Simulation summary

When C₁₃H₁₀N₄S₅ in #5 is calculated with DD-RSH-CAM, the calculated smallest direct gap is 1.506 eV. We ran MACE-MPA-0 (machine-learned potential) on CuLa₂P₂O in #12 (-1.5% (001) biaxial strain) and found that its average volume per atom is 19.7 Å³ per atom. When ordered Mg₀.₅Cd₀.₂₅Zn₀.₂₅O in #6 is calculated with r2SCAN meta-GGA (remark: doubtful), the harmonic mean of the directional hole effective masses is 1.231 m₀. When Ti2CoPtSi2 in R3m is calculated with HISS, the electronic density of states near the Fermi level (within about 0.2 eV) is 0.423 states/eV per atom.